| compound | space group | case | functional | remark | result |
|---|---|---|---|---|---|
| SiCl3CH2CHCH2* → SiCl2CH2CHCH2* + Cl* on Co/Si-terminated CoSi2(110) | - | - | harmonic transition-state theory on RPBE//rev-vdW-DF2 | - | log10 of the forward rate constant in s⁻¹ at 200 °C 4.8; log10 of the forward rate constant in s⁻¹ at 300 °C 6.1; log10 of the forward rate constant in s⁻¹ at 400 °C 7.0; common logarithm of the rate constant of the back reaction in s⁻¹ per site, at 300 °C and unit coverages 0.1; log10 of the reaction probability per gas-surface collision at 300 °C -13.5 |
| Cl adatom on bare RuAl(110) | - | - | RPBE | not checked against measurements | energy of adsorption from the free atom (negative for stable adsorption) -3.167 eV |
| second transition state in the aqueous cleavage of the Si-H bond of SiH(GeH3)2-H (a cluster model of SiGe) by HF2⁻ with NH4⁺ | - | 3 further explicit waters, etchant at 1 mol/L, its parts already together, associative path; at this point: Si-H breaks and H transfer | B3LYP-D4/C-PCM | - | r(Si–H_leaving) 1.847 Å; absolute value of the imaginary frequency 406 1/cm |
| amorphous In-Ga-Zn oxide (In:Ga:Zn = 2:3:1) | - | In atom (neighbours O at 2.13, 2.14, 2.15, 2.19, 2.25 and 2.41 Å; nearest metal Ga at 3.15 Å; 2.79 Å from the defect) at interstitial H (charge +1; as a hydroxyl; nearest metals Ga at 2.5 Å, In at 2.6 Å, Zn at 2.7 Å, In at 2.8 Å and Ga at 2.8 Å) | r2SCAN | not checked against measurements; a learned potential made the glass; without the cell's charged background, about 0.2 eV higher per unit of positive charge; with the core hole its sign may differ | initial-state ΔBE(In 1s) vs. the In mean in the defect-free film 0.15 eV; initial-state ΔBE(In 1s) vs. the same atom without the defect 0.46 eV |
| boron in-diffusion at Nb(110) | - | 1.6 B atoms per nm², from the lowest-energy adsorption site to the lowest-energy subsurface site at depth ≤ 2.15 Å | BEEF-vdW + harmonic transition-state theory on rescaled rev-vdW-DF2 geometries and vibrations | not checked against measurements | common logarithm of the first-order rate constant (s⁻¹) at 200 °C 5.8; common logarithm of the first-order rate constant (s⁻¹) at 300 °C 7.1; common logarithm of the first-order rate constant (s⁻¹) at 400 °C 7.9 |
| hydroxylated monoclinic ZrO2 (-111) facet with 4.5 μ-OH groups per nm² | - | surface Zr atom (bonded to 6 O, and to N of the adsorbate; 1.3 Å below the adsorbate-free surface's top heavy atom) beside intact adsorbed SiH(NMe2)3, at a coverage of 0.75/nm² | r²SCAN on r²SCAN+rVV10 geometries | a bond of the surface opens | Bader atomic charge q(Zr) in the electronic ground state 2.65 e; Zr Bader charge (core-hole state, incl. hole charge) 2.67 e |
| CuCl(110) | - | ligand transfer Cl* + Al(CH3)3 → CH3* + AlCl(CH3)2, which hands CH3 to a top Cu atom (originally bonded to 3 Cl), 1.60 nm² cell | HSE06-D3(BJ)//r²SCAN+rVV10 | not checked against measurements; the product has a lower form; the whole slab distorted, so it may not be the real surface | reaction energy from the separated reactants to the separated products 1.07 eV |
| amorphous In-Ga-Zn oxide (In:Ga:Zn = 5:1:3) | - | Zn atom (bonded to 4 O; 2.78 Å from the defect) at an O vacancy (charge +2; the missing O was bonded to 2 In and 2 Zn; nearest metals In at 2.1 Å, Zn at 2.4 Å, In at 2.6 Å, Zn at 2.8 Å and Zn at 2.8 Å) | r2SCAN | not checked against measurements; a learned potential made the glass; includes a lasting rearrangement of the glass; without the cell's charged background, about 0.2 eV higher per unit of positive charge; with the core hole its sign may differ | initial-state ΔBE(Zn 1s) vs. the Zn mean in the defect-free film 0.02 eV; initial-state ΔBE(Zn 1s) vs. the same atom without the defect -0.02 eV |
| gallium arsenide (GaAs) | - | selenium–hydrogen complex (Se_As–H_i), charge +1, spin 1/2, about C3v symmetry, nucleus: Ga with 4 As at 2.44 to 2.45 Å, 5.86 Å from the atom with the most spin, mean of 3 alike | r²SCAN on HSE06 geometries | this charge is never the stable one | integrated spin magnetization in the atom's Voronoi volume 0.008 electrons |
| *(CH3)3CNH2 → *CH3C(CH2)(CH3)NH2 + *H on NH*-precovered Ru(0001), 7.9 NH* nm⁻² | - | in-plane cell area 1.02 nm² | RPBE//rev-vdW-DF2 | - | transition-state destabilisation relative to the clean surface, both energies referenced to the gas (positive = less stable) 1.39 eV |
| In-Ga-O in the amorphous phase (In:Ga at. ratio 2:1) | - | O atom (bonded to 2 In and 1 Ga; 2.83 Å from the defect) at an O vacancy holding one H (charge -1; as H on metal; the missing O was bonded to 2 In and 2 Ga; nearest metals In at 1.6 Å, In at 2.0 Å, Ga at 2.2 Å, Ga at 3.0 Å and Ga at 3.3 Å) | HSE06 on r²SCAN geometries | such values missed their lab check; a learned potential made the glass; it may ionize in a larger cell; metals trap two of the electrons, and in HSE06 such forms are almost never as stable as charge +1; includes a lasting rearrangement of the glass | nuclear quadrupole coupling constant C_Q of ¹⁷O 4.84 MHz |
| titanium nitride (TiN) | Fm-3m | open step along [11-2] on the Ti-terminated (111) surface, unreconstructed single-layer step, (153) vicinal, 4.5 Å terraces, lowest-energy PBEsol edge termination at midway chemical potentials, least-coordinated atom Ti with 3 neighbours, 1 excess N per period relative to bulk and terraces | LDA on rescaled PBEsol geometries | such dipoles came out smaller than the few measured ones | step dipole moment per repeat unit (positive when it reduces the work function) 0.930 D |
| clean NiSi(010) (Pnma setting, b the shortest axis) | - | C atom (bonded to O and Cr; one of 5 alike) of intact adsorbed Cr(CO)6, at a coverage of 0.89/nm² | r²SCAN ΔSCF on r²SCAN+rVV10 geometries | not checked against measurements; the thin slab distorts; the surface is metastable, as it has a lower form; at best metastable, as a reacted form is lower; a charge-transfer final state, so the main line may lie higher | C 1s CLS with the bare substrate's work function added, vs. gaseous Cr(CO)6 (C site bonded to O and Cr) -2.78 eV; final-state (screening) part of the C 1s shift (relative to C bonded to O and Cr in gaseous Cr(CO)6, after adding the adsorbate-free surface's work function) -2.32 eV |
| bare m-HfO2(001) surface | - | O atom (in HO2; bonded to O, and to Hf of the surface) of reacted H2O2 (split into HO2 (on Hf) and H (on O)), at a coverage of 0.95/nm² | r²SCAN ΔSCF on r²SCAN+rVV10 geometries | not checked against measurements; the surface is metastable, as it has a lower form; other products may be lower; less sure, as electrons probably drifted into a level that the hole pulls down | ΔEB(O 1s) relative to gas-phase H2O2 (O bonded to H and O) -2.91 eV; screening part of the O 1s BE shift vs. the O with H and O neighbors in gaseous H2O2 -3.05 eV |
| (0001)-oriented wurtzite Al0.67Sc0.33N between shorted (111)-oriented platinum electrodes | - | film 8 cation layers thick, zigzag-chain ordering of the rarer cation, fcc Pt coherently strained to the film, abrupt monodomain model, top electrode's interface-facing metal layer fully substituted by Ru, P pointing toward the bottom interface | LDA on r²SCAN+rVV10 geometries | the same calculation in HSE06 missed its lab check; an electrode reconstructed | Schottky barrier for electrons ΦBn (P away from the contact) 1.28 eV; Schottky barrier for electrons ΦBn (P toward the contact) 1.85 eV; hole barrier height for polarization directed away from the interface 1.54 eV; Φp (P pointing toward the interface) 0.97 eV |
| reaction between surface-bound Ta(CH3)2(NH2)Cl2 and one hydrogen adatom to give Ta(CH3)(NH2)Cl2 and CH4, both adsorbed, on the N-terminated (10-11) face of epsilon-phase TaN | - | - | r²SCAN+rVV10//rev-vdW-DF2 | the same calculation in rev-vdW-DF2 missed its lab check; a bond is so stretched that an adsorbate may be little more than its pieces; the barrier may be far too high, as the path may not begin at the reactant's lowest pose | activation barrier from reactants adsorbed at infinite separation 1.75 eV |
| beta-Ga2O3 | C2/m | Ca on Ga's site next to Zn on Ga's site, charge -1, spin 1/2, on the Ga site with 4 O at a mean 1.84 Å and the Ga site with 6 O at a mean 2.00 Å, about C1 symmetry, nucleus: O with 3 Ga at 1.86 to 1.98 Å, 2.98 Å from the atom with the most spin | r²SCAN on HSE06 geometries | - | e²qQ/h for ¹⁷O 5.37 MHz; integrated spin magnetization in the atom's Voronoi volume 0.030 electrons |
| 2-atom Nb cluster on clean TiSi2(001) in the C54 structure | - | lowest-energy motif found, surface reactions not excluded | PBEsol | the same calculation in r2SCAN+rVV10 missed its lab check; may include a change of the surface itself; it reacts with the surface, and a lower structure may well be missing; the program warned about an electronic state; the thin slab distorts; the surface is metastable, as it has a lower form | mean adsorption energy per atom relative to free atoms (positive = exothermic) 7.36 eV |
| gaseous PH2(OEt) | - | name: ethoxyphosphine | binary-encounter-Bethe (BEB) theory on G0W0 levels//ωB97X-D3(BJ) | not checked against measurements | total electron impact ionisation cross-section at 12 eV 0.408 Å²; total electron impact ionisation cross-section at 15 eV 1.53 Å²; total electron impact ionisation cross-section at 20 eV 4.10 Å²; total electron impact ionisation cross-section at 30 eV 7.97 Å²; total electron impact ionisation cross-section at 50 eV 11.1 Å²; total electron impact ionisation cross-section at 70 eV 11.7 Å² |
| silicon (Si) | - | gold–sodium complex (Au_Si–Na_i), spin magnetic moments of 0 and 1 μB in charge states 0 and -1, respectively, metastable in charge state 0 | r2SCAN | the spin is unsure; a lower electronic state was found; the carrier changes its orbital on the way; such barriers missed their lab check, and real ones can be far lower | classical barrier for electron capture at charge state 0 (configuration-coordinate diagram) 0.09 eV; electron capture barrier from Marcus theory (initial charge state 0) 0.05 eV |
| gallium nitride (GaN) | - | silicon–nitrogen complex (Si_Ga–N_i), charge +1, spin 1/2, about Cs symmetry, nucleus: Ga with 4 N at 1.91 to 1.94 Å, 2.6 Å from the atom with the most spin | HSE06 | the isotropic part lacks core polarization | principal value of A(⁶⁹Ga) closest to zero 92.6 MHz; middle principal value of A(⁶⁹Ga) by magnitude 92.8 MHz; principal value of A(⁶⁹Ga) with the greatest magnitude 143 MHz |
| zinc oxide (ZnO) | - | silver–vacancy complex (Ag_Zn–V_O), charge 0, spin 1/2, about Cs symmetry, nucleus: O with 4 Zn at 1.93 to 1.99 Å, 3.13 Å from the atom with the most spin | HSE06 | this charge is never the stable one | p-orbital spin population in the atom's PAW sphere 0.028 electrons |
| aluminum nitride (AlN) | - | manganese dopant on an aluminum site (Mn_Al), total spin moment of 3 μB in the +1 charge state and 4 μB in the 0 charge state | r2SCAN | such energies were too low in their lab check | vertical emission energy for recombination of a conduction band electron with the defect in charge state +1 2.91 eV; Franck-Condon photoionization energy for electron release from charge 0 4.39 eV; vertical emission energy for radiative hole capture at charge state 0 0.52 eV; Franck-Condon photoionization energy for hole release from charge +1 2.00 eV |
| magnesium oxide (MgO) | - | scandium–hydrogen complex (Sc_Mg–H_i), charge +1, spin 1/2, about C3v symmetry, nucleus: Mg with 6 O at 2.06 to 2.14 Å, 3.62 Å from the atom with the most spin, mean of 6 alike | PBEsol on HSE06 geometries | this charge is never the stable one; the isotropic part lacks core polarization | ²⁵Mg isotropic hyperfine coupling constant -1.22 MHz; b(²⁵Mg) = (A∥ − a)/2 -0.15 MHz |